Computed values

Compound & Space group & Case & Theory & Work function [eV] \\
\hline
ZrAuGa intermetallic & - & (11$\bar{2}$0) slab, about 9 Å thick & hybrid DFT (HSE06) & 4.55 \\
IrAg2Zn8 & Immm & (001) surface, 17.0 Å film & r2SCAN+D3(BJ)-ATM & 4.06 \\
scandium nickel phosphide ScNiP & Pnma & (001) facet, 7.0 Å film & WC & 2.41 \\
Sc$_5$Ru$_4$Pt intermetallic & P4/mmm & (101) facet, 12.5 Å film & HSEsol & 3.47 \\
Ti$_2$NbRu$_6$Al$_3$ intermetallic & P$\bar{3}$m1 & (10$\bar{1}$0) facet, 3.7 Å film & hybrid DFT (HSE06) & 4.25 \\
scandium rhodium boride Sc$_2$Rh$_6$B & Fm$\bar{3}$m & (111) facet, 9.1 Å film & r2SCAN+SOC & 4.58 \\
HfNiGe2 & Pmn21 & (100) surface, 5.8 Å film & DFT (LDA) & 4.44 \\
Sc$_5$HfZn$_6$ intermetallic & - & (010) slab, about 14 Å thick ({110} on the underlying cubic axes), with Y for the outermost Sc & DFT (r2SCAN) & 3.08 \\